[RPBE on rescaled r2SCAN geometries] orthorhombic iridium monosilicide (IrSi) (Pnma), V_Si–I complex, I with 6 Ir and 4 Si neighbors (remark: not checked against measurements; the lowest interstitial has a host atom off its site, which may take a high barrier to reach; the small cell strains the interstitial, raising its energy): vacancy trapping energy of interstitial iodine neglecting zero-point energy (positive when trapping is favorable) = 4.88 eV, zero-point-corrected vacancy binding energy E_bind of interstitial I (ZPE from r2SCAN, positive when binding is favorable) = 4.88 eV